First-principles data

AgBi$_{2}$CuSe$_{4}$ (Pmn2$_{1}$) by r²SCAN+rVV10 -> calculated lowest direct bandgap 0.87 eV, calculated E$_{g}$ (with SOC) 0.44 eV
C$_{17}$H$_{16}$N$_{2}$O$_{4}$S (P$\bar{1}$) by DFT-HSE06 -> calculated lowest direct bandgap 2.82 eV, calculated E$_{g}$ (with SOC) 2.79 eV
BaSI (C2/m) by r²SCAN+rVV10 -> calculated lowest direct bandgap 1.83 eV, calculated E$_{g}$ (with SOC) 1.46 eV
Na2TiTe3O12 (C2/m) by DFT-HSE06 -> calculated lowest direct bandgap 3.69 eV, calculated E$_{g}$ (with SOC) 3.27 eV, calculated minimum vertical band gap in the presence of SOC 3.70 eV